At the PBEsol+U+SOC level, CaPd2Pt2Ag [Imm2] shows a density of states within about 0.2 eV of the Fermi level of 0.574 states/eV per atom.